Simulation summary

H adatom on Ir(111) already carrying 4.8 I atoms/nm² (1.03 nm² of surface per periodic cell) was studied in rev-vdW-DF2 (remark: this method missed its lab check on clean surfaces), where its formation energy with H₂(g) as the reference state equals -0.48 eV and its E_ads − E_ads(clean surface), positive if weaker equals 0.02 eV.
Rh(CO)/Rh(100) was studied in r²SCAN+rVV10//rev-vdW-DF2 (remark: the same calculation in rev-vdW-DF2 missed its lab check), where its formation energy referenced to solid Rh and gas-phase CH₄, H₂O and H₂ equals 1.67 eV.